{"compound": "one O2 molecule on unsupported monolayer h-BN containing a four-vacancy cluster (one N site and its three first neighbors) with substitutional O at its 6 edge sites", "method": "transition-state theory on rev-vdW-DF2 on r²SCAN+rVV10 geometries", "remark": "not checked against measurements; rough, by a factor of ten or more; no tunnelling", "log10 of the rate of crossing the barrier through the sheet in s⁻¹ (per opening, from the gas at 1 bar, 25 °C)": -5.4, "log10 of the rate of crossing the barrier through the sheet in s⁻¹ (per opening, from the gas at 1 bar, 400 °C)": 0.3}
{"compound": "dissociation of aqueous [MoO2(C6H7O7)(OH)] into H⁺ and [MoO2(C6H6O7)(OH)]⁻", "system": "ligand, in any protonation state: citrate", "method": "PBE0-D3(BJ)/SMD//B3LYP-D4 with 12 explicit outer waters", "remark": "the same calculation in ωB97M-V/SMD missed its lab check; the method's mean absolute error on like measurements is 2.2 log units", "pKa at 25 °C": -0.5}
{"compound": "pristine Ir(111)", "system": "Hf atom (bonded to 4 N, and to 2 Ir of the surface) of intact adsorbed Hf(NMe2)4, coverage 0.98 per nm²", "method": "RPBE ΔSCF on r²SCAN+rVV10 geometries", "remark": "not checked against measurements; less sure for a transition metal in a compound", "core-level Hf 4f7/2 binding-energy shift (relative to Hf bonded to 4 N in gaseous Hf(NMe2)4, after adding the adsorbate-free surface's work function) [eV]": 0.35}
{"compound": "the reaction Zn(C2H5)F* → ZnF* + C2H5* on Mo(110)", "method": "r²SCAN+rVV10//rev-vdW-DF2", "remark": "this method puts whole depositions too far uphill", "reaction energy (each species adsorbed separately) [eV]": -0.84}
{"compound": "antiparallel (AP) bilayer HfS2 at 50% of the sliding displacement from AbC/AcB to AbC/BaC", "system": "sites lettered from the bottom, anions in capitals, in an applied vertical field D/ε0, positive upward, atoms held fixed", "method": "rev-vdW-DF2", "remark": "not checked against measurements", "energy relative to AbC AcB stacking at -2 V/nm [meV per unit cell]": 11.08, "energy relative to AbC AcB stacking at -1 V/nm [meV per unit cell]": 11.43, "energy relative to AbC AcB stacking at -0.4 V/nm [meV per unit cell]": 11.62, "energy relative to AbC AcB stacking at 0 V/nm [meV per unit cell]": 11.74, "energy relative to AbC AcB stacking at 0.4 V/nm [meV per unit cell]": 11.86, "energy relative to AbC AcB stacking at 1 V/nm [meV per unit cell]": 12.02}
{"compound": "wurtzite-type AlN with lutetium substituted on 8.33% of the cation sites", "system": "(0001) film at 0% biaxial strain, one quasi-random Al44Lu4N48 cell", "method": "DFT-LDA", "remark": "not checked against measurements", "lattice constant a [Å]": 3.140, "lattice constant c [Å]": 4.974}
{"compound": "InGaZnO4 with an amorphous structure", "system": "O vacancy holding one H (charge 0; as H on metal; the missing O was bonded to 2 In, 1 Ga and 1 Zn; nearest metals In at 1.9 Å, In at 2.1 Å, Zn at 2.2 Å, Ga at 3.3 Å and Ga at 3.4 Å)", "method": "hybrid DFT (HSE06)", "remark": "not checked against measurements; a learned potential made the glass; it may ionize in a larger cell", "energy relative to the mean of the two neighbouring charge states (positive if this form is never stable) [eV]": 0.79}
{"compound": "the gas-phase ion-pair formation e⁻ + Si(iPr)F2 → SiF2⁻ + iPr⁺ + e⁻", "method": "CCSD(T)//ωB97X-D3(BJ)", "remark": "not checked against measurements", "thermochemical threshold energy at 0 K [eV]": 8.63}
{"compound": "pristine W(110)", "system": "C atom (in C6H5CoO; bonded to O and Co, and to 3 W of the surface) of reacted CoCp(CO)2 (split into C6H5CoO (on W) and CO (on W)), coverage 0.88 per nm²", "method": "RPBE ΔSCF on r²SCAN+rVV10 geometries", "remark": "not checked against measurements; other products may be lower", "core-level C 1s binding-energy shift (relative to C bonded to O and Co in gaseous CoCp(CO)2, after adding the adsorbate-free surface's work function) [eV]": -3.48}
{"compound": "CH3CHC adsorbed on the Rh (111) facet", "method": "r²SCAN+rVV10//rev-vdW-DF2", "remark": "the same calculation in rev-vdW-DF2 missed its lab check; the slab's lower magnetic state isn't used", "formation energy (against CH4(g) and H2(g)) [eV]": 2.14}
{"compound": "fcc Cu(111) / Pmmn Cu3Al(100) junction", "system": "listed from the bottom up, matched at 4:1 surface cells, strained by up to 1.1%, close-packed rows parallel", "method": "LAK + Landauer transport", "remark": "the same calculation in r2SCAN missed its lab check on sharp joins of pure metals; an idealized interface", "specific resistance [fΩ m²]": 0.269, "mean electron reflection probability (incident from the lower Cu) [%]": 23.9, "mean electron reflection probability (incident from the upper Cu3Al) [%]": 21.5, "Landauer conductance per area [×10¹⁵ S/m²]": 0.8416}
{"compound": "clean (001) surface of C54-type TiSi2", "system": "reaction [C4H9S]* + Ru(tmm)(CO)3 → [C4H9S]Ru(tmm)(CO)2* + CO (Ru(tmm)(CO)3 = tricarbonyl(trimethylenemethane)ruthenium) at a full inhibitor layer of butanethiol (bound by BuSH → C4H9S* + H*; 5.1 per nm²), less one molecule per cell,, 1.57 nm² cell", "method": "r²SCAN+rVV10", "remark": "an unconfirmed saddle; the slab has a lower form", "reacting Ru-S distance at the transition state [Å]": 3.25, "reacting Ru-C distance at the transition state [Å]": 2.84}
{"compound": "Pt", "space_group": "Fm-3m", "system": "free-standing 1.13 nm thick (111) film, 5 atomic layers", "method": "PBEsol + non-self-consistent spin-orbit coupling", "density of states at the Fermi level [states/(eV atom)]": 1.97}
{"compound": "fluorinated monoclinic HfO2(001), with 7.6 bridging F per nm²", "system": "recoil ejection of F from the surface, kick 25° from the outward normal at a random open azimuth to the F atom, which has 2 F-Hf bonds to the surface and is outermost, 1.06 nm² cell at 0 K", "method": "r²SCAN molecular dynamics", "remark": "not checked against measurements", "outward kinetic energy left to the F once it has escaped (estimated after a recoil of 10.27 eV) [eV]": 0.66, "outward kinetic energy left to the F once it has escaped (estimated after a recoil of 11.66 eV) [eV]": 1.84}
{"compound": "Br-loss channel forming SF3⁻ in DEA to gaseous SF3Br", "method": "ωB97M-V//ωB97X-D3(BJ)", "remark": "not checked against measurements", "thermochemical threshold energy at 0 K [eV]": -1.20}
{"compound": "a-SiO2 with OH coverage of 4.1 nm⁻²", "system": "C atom (in a molecule with no bond to the surface; bonded to 3 H and C; 3.2 Å above the adsorbate-free surface's top heavy atom; one of 2 alike) of intact adsorbed GaEt3, coverage 0.69 per nm²", "method": "PBEsol ΔSCF on r²SCAN+rVV10 geometries", "remark": "its lab check passed, but had no case like this; one small patch, and a learned potential made the glass; the surface is metastable, as it has a lower form", "core-level C 1s binding energy (from the vacuum level of the adsorbate-free surface, calibrated to one measured line) [eV]": 289.27}
{"compound": "tetragonal rutile SnO2", "system": "N incorporated on the O sublattice next to a vacancy on the O sublattice, charge +2, spin 1/2, about C2v symmetry, nucleus: O with 3 Sn at 1.96 to 2.06 Å, 3.32 Å from the atom with the most spin, mean of 2 alike", "method": "hybrid DFT (HSE06)", "isotropic ¹⁷O hyperfine coupling a [MHz]": 0.82, "axial ¹⁷O hyperfine coupling b (A∥ = a + 2b) [MHz]": 0.10, "quadrupole coupling eQVzz/h of ¹⁷O [MHz]": 6.43, "field-gradient asymmetry η": 0.13, "net spin on the atom (in its Voronoi cell) [electrons]": -0.002, "net p spin on the atom (in its PAW sphere) [electrons]": -0.001}
{"compound": "reaction Ta(N(CH3)2)5(g) + 4 SiH3Cl(g) → TaSi2(s) + 2 SiH2Cl2(g) + 5 CH3NCH2(g) + 13/2 H2(g)", "method": "rev-vdW-DF2", "remark": "this method missed its lab check, putting depositions too far uphill", "electronic reaction energy [eV]": 5.07, "reaction free energy with each gas at 1 bar (200 °C) [eV]": -1.53, "reaction free energy with each gas at 1 bar (300 °C) [eV]": -2.69, "reaction free energy with each gas at 1 bar (400 °C) [eV]": -3.87}
{"compound": "third intermediate in the aqueous cleavage of the Si-O bond of Si(OSiH3)(OH)2-OSiH3 (a cluster model of SiO2) by HF", "system": "4 further explicit waters, etchant at 1 mol/L, associative path; at this point: adduct", "method": "B3LYP-D4/C-PCM", "Si-O distance (bond to the leaving group) [Å]": 1.899, "Si-F distance (new bond) [Å]": 1.689, "angle between the new bond and the bond to the leaving group [degrees]": 178}
{"compound": "gaseous RuO3⁺", "system": "doublet, cation of: ruthenium trioxide", "method": "ωB97X-D3(BJ)", "harmonic wavenumber (mode 1 of 6 in ascending order) [cm-1]": 212, "harmonic wavenumber (mode 2 of 6 in ascending order) [cm-1]": 342, "harmonic wavenumber (mode 3 of 6 in ascending order) [cm-1]": 343, "harmonic wavenumber (mode 4 of 6 in ascending order) [cm-1]": 1030, "harmonic wavenumber (mode 5 of 6 in ascending order) [cm-1]": 1030, "harmonic wavenumber (mode 6 of 6 in ascending order) [cm-1]": 1070}
{"compound": "polar dissociation of an isolated AlH2Br molecule to AlHBr⁺ and H⁻ by electron impact", "method": "PBE0-D3(BJ)//ωB97X-D3(BJ)", "remark": "not checked against measurements", "thermochemical threshold energy at 0 K [eV]": 10.15}
{"compound": "solid Sn(C7H15N2O)2 (C7H15N2O has SMILES CN(C)C([O-])=NC(C)(C)C)", "system": "molecular crystal, space group P-1, 2 formula units per primitive cell", "method": "rev-vdW-DF2", "remark": "this method missed its lab check on differences between like compounds; this functional's sublimation energies depend on the pseudopotentials", "static sublimation energy (no vibrations) [kJ/mol]": 125.7, "sublimation enthalpy at 298 K [kJ/mol]": 120.6, "energy to separate the crystal into unrelaxed molecules [kJ/mol]": 135.8, "energy change of a free molecule on relaxing from its shape in the crystal [kJ/mol]": -10.1}
{"compound": "isolated neutral Cu–Mo atom pair", "system": "lowest electronic state found, relative to the separate atoms", "method": "scalar-relativistic MP2", "remark": "not checked against measurements; less sure, as one determinant describes the pair poorly", "interaction energy (1 Å apart) [eV]": 119.3, "interaction energy (1.1 Å apart) [eV]": 74.58, "interaction energy (1.2 Å apart) [eV]": 46.73, "interaction energy (1.3 Å apart) [eV]": 29.28, "interaction energy (1.5 Å apart) [eV]": 11.45, "interaction energy (1.6 Å apart) [eV]": 7.058}
{"compound": "bare Ru(0001) surface", "system": "reaction Ru(C6H6)(chd) → C12H13Ru* + H* (by C-H scission; Ru(C6H6)(chd) = (benzene)(1,3-cyclohexadiene)ruthenium) at a full inhibitor layer of butanethiol (bound by BuSH → C4H9S* + ½ H2; 5.7 per nm²), less one molecule per cell,, 1.57 nm² cell", "method": "optB88-vdW//r²SCAN+rVV10", "remark": "not checked against measurements", "reaction energy (from the separated reactants to the adsorbed products) [eV]": 0.14}